{"compound": "W3Ti2Si2C7", "space_group": "R3m", "system": "at 1.5 GPa", "method": "PBEsol", "remark": "doubtful: the average over energy may be far from the value at the Fermi level itself, and can even change the other way", "density of states within about 0.4 eV of the Fermi level [states/eV per atom]": 0.399}
{"compound": "SrPdS", "space_group": "I41md", "method": "r²SCAN", "formation energy [eV per atom]": -1.4}
{"compound": "C16H22O8", "space_group": "P-1", "method": "r2SCAN+D3(BJ)", "bulk modulus [GPa]": 11}
{"compound": "Ge3Pb5", "space_group": "Fmm2", "method": "LDA", "computed band gap [eV]": 0.0}
{"compound": "HgZn2S2Te", "space_group": "P3m1", "method": "PET-OMAD-S (machine-learned potential)", "volume [Å³ per atom]": 24}
{"compound": "KLaSn2O6", "space_group": "P4/mmm", "system": "uniaxially strained by -1.2% along [100]", "method": "r²SCAN", "remark": "doubtful", "hole mass (harmonic mean over directions) [m_e]": 2.491}
{"compound": "Ge4SSe3", "space_group": "Pm", "system": "uniaxially strained by -2% along [010]", "method": "r2SCAN+rVV10", "remark": "doubtful", "mean electron effective mass [electron masses]": 0.27}
{"compound": "Co2Cu2GaSb", "space_group": "P-6m2", "method": "r²SCAN", "density of states within about 0.2 eV of the Fermi level [states/eV per atom]": 0.696}
{"compound": "NbSn4S8Se2", "space_group": "P3m1", "method": "r2SCAN+rVV10", "volume [Å³ per atom]": 23}
{"compound": "V6C3N", "space_group": "R3", "method": "r2SCAN-L", "density of states within about 0.2 eV of the Fermi level [states/eV per atom]": 0.666}
{"compound": "Sr2Pt4AgSb3", "space_group": "P-4m2", "system": "uniaxially strained by -4.5% along [001]", "method": "WC", "computed band gap [eV]": 0.0}
{"compound": "Y2ScNi9", "space_group": "R-3m", "method": "MACE-MPA-0 (machine-learned potential)", "volume [Å³ per atom]": 14}